Calculated properties

At the r²SCAN, averaged at 300 K, over all directions level, LiGaO2 (I41/amd) shows a direction-averaged hole mass of 1.77 m_e. According to r²SCAN, ZnBe₂S₃ (Cc) has a shear elastic modulus of 55 GPa and an E of 138 GPa. At the r²SCAN+D4 level, TiMo₃Te₈ (P-3m1) shows a shear elastic modulus of 18 GPa and an E of 47 GPa. According to r²SCAN, BaCoGaGe₂(102) (I4mm) has a γ_surf of 0.85 J/m^2. At the r²SCAN level, Li2Sr3CaY2Mg10N12 (C2/m) shows a ΔEf of -0.98 eV/atom. According to r²SCAN+rVV10, LiCa₃AlAs₂S₂ (R3m) has a ρ of 3.12 g/cm3, an energy above the lowest-energy combination of other phases of 16 meV atom⁻¹ and a cohesion energy of 4.34 eV/atom. According to r²SCAN, Zr₂N (P4/mmm) has a bulk modulus of 179 GPa. At the r²SCAN level, Li2ZnZrO4 (I-4m2) shows a magnetic moment per atom of 0.00 Bohr magnetons per atom. At the r²SCAN+rVV10 level, elemental tin (P4₃2₁2) shows a ρ of 6.51 g/cm3, an energy above the lowest-energy combination of other phases of 60 meV atom⁻¹ and a cohesion energy of 3.41 eV/atom. Experimentally, Sn (A5, I41/amd) has a density of 7.3 g/cm³ (298 K). Experimentally, Sn (I41/amd) has a cohesive energy of 3.12 eV per atom (sublimation energy). At the the study of a defect in HSE06 (on r²SCAN's structures) level, F on O's site in Cs3AlO3 (C2/m) shows an impurity donor depth below the bottom of the conduction band with the HSE06 hybrid functional of 0.24 eV, a HSE06 defect acceptor level above the VBM of 3.95 eV and a HSE06 trap depth of the deepest defect level, relative to the nearest band edge of 0.24 eV. At the derived from a search for surface states (r²SCAN+rVV10) level, CdBeTe₂ (Pmc2₁) (remark: may differ on a face or cut of like energy) shows a semi-local surface gap normalised to the bulk value, Eg,surf/Eg,bulk of 100 %. According to r²SCAN+D4, V6WSe11S3 (R3) has a V/N of 20.1 Å³ per atom. According to r²SCAN, NiGa2 (Pmm2) has a ΔEf of -0.34 eV/atom. At the r²SCAN level, Na₄Ga₃Ge₃O₁₂(BH₄) sodalite shows a ρ of 3.20 g/cm3, an energy above the lowest-energy combination of other phases of 78 meV atom⁻¹ and a cohesion energy of 4.40 eV/atom. At the r²SCAN level, WMnFeAl (F-43m) shows a shear elastic modulus of 164 GPa and an E of 409 GPa. At the r²SCAN level, xenotime-type scandium orthoarsenate shows a ΔEf of -2.47 eV/atom. At the r²SCAN level, a neutral missing O atom (VO) in NbSbO₅ (Cc) shows a total magnetic moment difference (cell with one vacancy minus perfect cell) of 0.00 Bohr magnetons. At the HSE level, PdW₈O₂₃ (P1) shows a calculated band gap of 0.45 eV. According to r²SCAN, HfZr₂Si(310) (P4₂/n) has a work function of 3.45 eV. According to revTPSS, LaGa₂ (P6/mmm) has a ρ of 6.63 g/cm3 and a density of states at the Fermi level of 0.51 per eV per atom. At the the study of a defect (r²SCAN+rVV10, along one configuration coordinate) level, C at the N position (CN) in ordered Ga₀.₅Al₀.₅N (Pna2₁) shows a room-temperature linewidth of the acceptor emission band of 0.52 eV and a HR factor of the defect of 7.9. According to r²SCAN+rVV10, NaSnP (P-3m1) has a shear elastic modulus of 23 GPa and an E of 58 GPa. At the r²SCAN level, Sr5Rh16O32 (Cm) shows a bulk modulus of 72 GPa. According to r²SCAN, Hf₄MnOs₂Ir(113) (P4/mmm) (without spin polarization) has a work function of 4.13 eV. According to r²SCAN, Ni₁₇Cd₆Sn₃ (P-3) (remark: the magnetic order is undecided) has a magnetic moment per atom of 0.00 Bohr magnetons per atom. At the HSE level, Ca₉As₂S₆ (P-31m) shows a calculated Eg (direct) of 1.54 eV and a calculated fundamental gap including spin–orbit effects of 1.06 eV. According to r²SCAN, Ni₃IrN(211) (Pm-3m) has a γ_surf of 2.11 J/m^2. According to r²SCAN+rVV10, BaSrCuH₅ (Ama2) has a magnetic moment per atom of 0.00 Bohr magnetons per atom. At the r²SCAN+rVV10 level, Ta17Se3S4 (P4mm) shows a ρ of 13.45 g/cm3, an energy above the lowest-energy combination of other phases of 104 meV atom⁻¹, a cohesion energy of 7.23 eV/atom and a density of states at the Fermi level of 0.45 per eV per atom. At the r²SCAN+rVV10 level, Ta₃P (I-42m) shows a shear elastic modulus of 76 GPa and an E of 205 GPa. At the r²SCAN level, Heusler Ru₂HfSn shows a ΔEf of -0.68 eV/atom. According to r²SCAN+rVV10, beryllium chromate (I-4) has a V/N of 13.6 Å³ per atom.